First-principles data

| Crystal | Space group | Functional | Result |
|---|---|---|---|
| KTaCl$_2$F$_4$ | P4$_2$/mcm, tetragonal | r²SCAN | m$_e$* (∥ ab) 11 m0; electron effective mass along c 27 m0 |
| Cs$_2$RbCdF$_5$ | Immm, orthorhombic | r²SCAN | conduction-band effective mass along a 0.47 m0; electron effective mass along c 0.49 m0; effective mass of electrons along the crystallographic b axis 0.50 m0 |